Simulation summary

| Formula | Space group | Case | Theory | Remark | Result |
|---|---|---|---|---|---|
| IGZO | P2/m | Se substituting for O (Se<sub>O</sub>), with its cations ordered, on the O site with 2 Ga + 2 Zn neighbours at a mean 2.03 Å, net spin 1 μB at charge +1 and 0 μB at charge 0, in a metastable form at charge 0 | HSE06 | one charge is never the lowest (negative U); such barriers missed their lab check, and real ones can be far lower | classical e⁻ capture barrier (CCD curve crossing, q<sub>initial</sub> = +1) 0.29 eV; non-radiative electron-capture barrier by Marcus theory, starting from charge state +1 0.36 eV; classical thermal barrier for hole capture from the 1D configuration-coordinate model, starting charge state 0 0.12 eV; nonradiative hole capture barrier in the Marcus approximation, charge state 0 before capture 0.08 eV |
| alpha-quartz silica | - | interstitial Si (Si<sub>i</sub>), net spin 0 μB at charge +2 and 1 μB at charge +1, in a metastable form at charge +1 | HISS | one vibration describes it poorly; from an extrapolated curve; such barriers missed their lab check, and real ones can be far lower | classical e⁻ capture barrier (CCD curve crossing, q<sub>initial</sub> = +2) 0.56 eV |
| monoclinic hafnium oxide | P2<sub>1</sub>/c | Os substituting for Hf (Os<sub>Hf</sub>), net spin 3 μB at charge +1 and 2 μB at charge 0 | HSE06 | from an extrapolated curve; such barriers missed their lab check, and real ones can be far lower | classical e⁻ capture barrier (CCD curve crossing, q<sub>initial</sub> = +1) 1.50 eV |
| β-Si3N4 | P63/m | Se on N's site, on the N site with 3 Si neighbours at a mean 1.73 Å, net spin 1 μB at charge +2 and 0 μB at charge +1, in a metastable form at charge +1 | HISS | such barriers missed their lab check, and real ones can be far lower | classical thermal barrier for hole capture from the 1D configuration-coordinate model, starting charge state +1 0.01 eV; nonradiative hole capture barrier in the Marcus approximation, charge state +1 before capture 0.01 eV |
| hexagonal gallium nitride | - | vacant Ga site (Va<sub>Ga</sub>), net spin 0 μB at charge +1 and 1 μB at charge 0, in a metastable form at charge 0 | HISS | the spin is unsure; may be a broken-symmetry spin state; such barriers missed their lab check, and real ones can be far lower | classical thermal barrier for hole capture from the 1D configuration-coordinate model, starting charge state 0 0.11 eV; nonradiative hole capture barrier in the Marcus approximation, charge state 0 before capture 0.11 eV |
| 4H-silicon carbide | - | Ti in an interstitial position (Ti<sub>i</sub>), net spin 0 μB at charge +4 and 1 μB at charge +3 | DD-r²SCAN | an unsure charge correction; such barriers missed their lab check, and real ones can be far lower | classical thermal barrier for hole capture from the 1D configuration-coordinate model, starting charge state +3 0.02 eV; nonradiative hole capture barrier in the Marcus approximation, charge state +3 before capture 0.02 eV |
| diamond cubic silicon | Fd-3m | Sn-Si pair (Sn<sub>Si</sub>–Si<sub>i</sub>), net spin 0 μB at charge +2 and 1 μB at charge +1 | DD-r²SCAN | one charge is never the lowest (negative U); the carrier changes its orbital on the way; such barriers missed their lab check, and real ones can be far lower | classical thermal barrier for hole capture from the 1D configuration-coordinate model, starting charge state +1 0.09 eV |
| HfZrO4 | Pc | vacancy of O, on the O site with 2 Hf + 1 Zr neighbours at a mean 2.11 Å, net spin 0 μB at charge +2 and 1 μB at charge +1 | HISS | such barriers missed their lab check, and real ones can be far lower | classical e⁻ capture barrier (CCD curve crossing, q<sub>initial</sub> = +2) 0.17 eV; non-radiative electron-capture barrier by Marcus theory, starting from charge state +2 0.14 eV |
| corundum (alumina) | - | Rh substituting for Al (Rh<sub>Al</sub>), net spin 1 μB at charge -3 and 0 μB at charge -4 | r2SCAN | one charge is never the lowest (negative U); an unsure charge correction; such barriers missed their lab check, and real ones can be far lower | classical e⁻ capture barrier (CCD curve crossing, q<sub>initial</sub> = -3) 0.19 eV; non-radiative electron-capture barrier by Marcus theory, starting from charge state -3 0.16 eV |